When BaAg2MoS4 (I222) is calculated with BEEF-vdW (remark: not the ground state), the E_f is -0.78 eV atom⁻¹.

We ran GGA-PBEsol on CsTiO6I (P312, trigonal) and found that its E_f is -1.64 eV atom⁻¹.

We ran DFT-LDA on RbNa5P2 (P3m1, trigonal) (remark: doubtful: it includes the strain energy of another functional's geometry) and found that its E_f is -0.32 eV atom⁻¹.

We ran PET-MAD-S 1.6 (machine-learned potential) on RhPt5 (C2/m, monoclinic) and found that its E_f is -0.02 eV atom⁻¹.

We ran rVV10 on Y4AsP2Se (P2/m, monoclinic) and found that its E_f is -1.71 eV atom⁻¹.

We ran GGA-PBEsol on Hf2GaO (P6_3/mmc, hexagonal) and found that its E_f is -1.38 eV atom⁻¹.

We ran GGA-PBEsol on Ga5As2Sb3 (Imm2, orthorhombic) and found that its E_f is -0.18 eV atom⁻¹.

We ran r²SCAN on Cd2SbAsS4Br2 (Cm, monoclinic) and found that its E_f is -0.62 eV atom⁻¹.

When HfZrPd3Ag (Imm2, orthorhombic) is calculated with SevenNet-0 (machine-learned potential), the E_f is -0.61 eV atom⁻¹.

We ran RPA@r2SCAN on Sn2O (P-3m1, trigonal) and found that its E_f is -0.45 eV atom⁻¹.

When LaAgZnSb2 (P3m1, trigonal) is calculated with SOGGA, the E_f is -0.48 eV atom⁻¹.

When Sn2PbSi5 (Cm) is calculated with r2SCAN+SOC, the E_f is 0.20 eV atom⁻¹.